Simulation summary

Be + Mn system (two neutral atoms in free space), lowest electronic state found, classical scattering by the repulsive part of the potential, by centre-of-mass energy / scalar-relativistic r2SCAN (remark: not checked against measurements) / elastic momentum-transfer cross section Qm at 100 eV: 1.67 Å² / elastic momentum-transfer cross section Qm at 300 eV: 0.888 Å² / elastic momentum-transfer cross section Qm at 1000 eV: 0.366 Å² / elastic momentum-transfer cross section Qm at 3000 eV: 0.143 Å²
HF/RuAl(100) (Al-terminated) / optB88-vdW//rev-vdW-DF2 (remark: the same calculation in rev-vdW-DF2 missed its lab check on binding energies; some starts fell apart, so it may be short-lived) / G_ads (harmonic), 10 Pa, 200 °C: 0.62 eV / G_ads (harmonic), 10 Pa, 300 °C: 0.82 eV / G_ads (harmonic), 10 Pa, 400 °C: 1.01 eV